formula; space group; system; method; remark; result
ScLuO3; P21/m; -; GGA-PBEsol; doubtful; hole effective mass m_h* harmonically averaged over directions 0.848 m₀
trigonal Sn4TiS2Se8; P3m1; -; r²SCAN; -; hole effective mass m_h* harmonically averaged over directions 0.921 m₀
orthorhombic HfWO5; Pmn21; +1% biaxial strain in the (100) plane; GGA-PBE; -; "hole effective mass m_h* harmonically averaged over directions 1.582 m₀; ΔE vs. the undeformed cell 2.460 meV/atom; average in-plane normal stress (+ tensile, − compressive) 2.941 GPa"
ZrTiO4; I-4m2; -1.5% uniaxial strain along [001]; GGA-PBE; doubtful; hole effective mass m_h* harmonically averaged over directions 2.574 m₀
monoclinic Pb8SSe5Te2; Pm; -; r²SCAN; doubtful; hole effective mass m_h* harmonically averaged over directions 0.184 m₀
tetragonal BaSrZr2O6; P4/mmm; -; r²SCAN; doubtful; hole effective mass m_h* harmonically averaged over directions 1.286 m₀
monoclinic Pb2HfTiO6; P21/c; -; GGA-PBEsol; -; hole effective mass m_h* harmonically averaged over directions 0.577 m₀
Ga5PAs4; R3m; +1.5% biaxial strain in the (0001) plane; GGA-PBEsol; -; "hole effective mass m_h* harmonically averaged over directions 0.087 m₀; ΔE vs. the undeformed cell 4.710 meV/atom; average in-plane normal stress (+ tensile, − compressive) 2.354 GPa"